tetragonal AlMo2Ti3 (P4/mmm), at 8 GPa
functional: HSE
atomic volume: 15 Å3/atom

orthorhombic Al2GaCo (Cmcm)
functional: DFT-LDA
density of states within about 0.2 eV of the Fermi energy: 0.387 states/eV per atom

hexagonal AlPt2Y (P6_3/mmc)
functional: PET-MAD-S 1.6 (machine-learned potential)
softest optical mode frequency at q = 0 (negative if unstable): 62.87 1/cm

orthorhombic ordered Mg0.75Zn0.25O (Pmmm)
functional: AM05
calculated band-gap energy: 2.9 eV

tetragonal MnKCsCl4Br2 (I-4m2)
functional: PBEsol+SOC
maximum site-projected spin moment: 2.925 Bohr magnetons
maximum magnitude of the site-projected orbital moment: 0.005 Bohr magnetons

tetragonal In2CaO4 (I4/mmm)
functional: r2SCAN+D3(BJ)
remark: doubtful: the cell is unstable against strain in DFT
bulk modulus K: 144 GPa

hexagonal TiHfP (P-62m)
functional: PET-MAD-S 1.6 (machine-learned potential)
single-crystal elastic constant C44: 89.58 GPa
isotropic Poisson ratio (VRH): 0.276
aggregate compressional wave velocity VP: 5.192 km s⁻¹
speed of sound (shear waves, polycrystal): 2.889 km s⁻¹
elastic Debye temperature θD: 379.7 K

TaWS2Se2, sheet
functional: GGA-PBEsol
density of states within about 0.2 eV of the Fermi energy: 0.520 states/eV per atom

orthorhombic ZrO2 (Pbcn)
functional: HSE
calculated band-gap energy: 6.0 eV
observed: ZrO2 (phase not stated): band gap = 5.8 eV

TiSn2 (Fddd), on the lattice of MoSn2
functional: PET-OMat-S (machine-learned potential)
VRH shear modulus G: 46.32 GPa
modulus of elasticity (Hill average): 118.2 GPa
isotropic Poisson ratio (VRH): 0.276
aggregate compressional wave velocity VP: 4.478 km s⁻¹
speed of sound (shear waves, polycrystal): 2.491 km s⁻¹
elastic Debye temperature θD: 298.6 K

cubic Cr (Im-3m), +2.25% shear strain between [001] and [110]
functional: optPBE-vdW
density of states within about 0.2 eV of the Fermi energy: 0.733 states/eV per atom
average Fermi velocity: 5.152 10⁵ m/s
strain energy per atom: 1.668 meV per atom
shearing stress (τ): 2.093 GPa

monoclinic ordered Zr0.5Ti0.5O2 (C2/m)
functional: GGA-PBEsol
atomic volume: 13 Å3/atom

trigonal Cu7Co2 (P-31m)
functional: EAM (force field)
remark: without LO-TO splitting
maximum zone-center phonon frequency (no LO-TO splitting): 251 1/cm

C6H11NSe5 (P1)
functional: HSE06+D3
atomic volume: 13 Å3/atom

trigonal NbZrC2 (P-3m1)
functional: HSE
calculated band-gap energy: 0.0 eV

orthorhombic Ga3CdZn2Sr3Ba3 (Imm2)
functional: PET-OMAD-S (machine-learned potential)
bulk modulus K: 28 GPa

hexagonal Pt3C (P6_322)
functional: r²SCAN
mass density: 18.31 g/cm3
average nearest-neighbor distance ⟨dNN⟩: 2.106 angstrom
cell parameter a: 5.167 angstrom
c lattice constant: 4.685 angstrom
average Pt-site bond length (2 nearest neighbors): 2.106 angstrom

trigonal Hg4Mg2SSe5 (P3m1), -3% biaxial strain in the (0001) plane, other dimensions held
functional: r2SCAN-L
strain energy per atom: 18.05 meV per atom
average in-plane stress (tensile positive): -3.543 GPa

orthorhombic Pd5V (Cmmm)
functional: PET-OMat-S (machine-learned potential)
atomic volume: 15 Å3/atom

monoclinic Ag2Te2Se (C2/m), -4.5% biaxial strain in the (001) plane
functional: HSE03
calculated band-gap energy: 0.0 eV

monoclinic SnAu (P2_1/m)
functional: HSE
calculated band-gap energy: 0.0 eV
observed: SnAu (B8_1, P63/mmc): band gap = 0 eV (a metal, no gap)

Hf3Ga2 (P4/mbm)
functional: SevenNet-l3i5 (machine-learned potential)
remark: without LO-TO splitting
maximum zone-center phonon frequency (no LO-TO splitting): 257 1/cm

monoclinic TlAuCl4 (C2/m)
functional: mTASK
remark: doubtful
conduction-band effective mass: 1.01 m0

orthorhombic PbRb2Se2 (Ibam)
functional: AK13
direction-averaged hole mass mh (harmonic mean): 4.627 m0

hexagonal MoLiRbO4 (P6_3)
functional: WC
remark: doubtful: it includes the strain energy of another functional's geometry
ΔHf: -2.2 eV/atom

tetragonal Ni2B (I4/mcm)
functional: BLYP
density of states within about 0.2 eV of the Fermi energy: 0.605 states/eV per atom

monoclinic Nb2ScO6 (P2_1)
functional: r2SCAN-L
remark: doubtful: it includes the strain energy of another functional's geometry
configurational energy (P21/c ordering taken as zero): 1.154 meV per atom

tetragonal Bi2Zn2Ba (I4/mmm), +0.5% uniaxial strain along [110]
functional: r²SCAN
remark: doubtful: the k-mesh, or the interpolation on it, may be too coarse
strain energy per atom: 0.012 meV per atom
uniaxial stress σ (positive in tension): 0.032 GPa

tetragonal ZrMgO3 (P4mm)
functional: HSE
calculated band-gap energy: 3.7 eV

A15 AuNb3, +1.5% biaxial strain in the (111) plane
functional: r²SCAN
density of states within about 0.2 eV of the Fermi energy: 1.411 states/eV per atom
strain energy per atom: 4.152 meV per atom
average in-plane stress (tensile positive): 2.905 GPa

BaPbTi2O6 (Amm2)
functional: BLYP
calculated minimum direct band gap: 2.966 eV

C15 Ni2Y
functional: GGA-PBEsol
density of states within about 0.2 eV of the Fermi energy: 0.490 states/eV per atom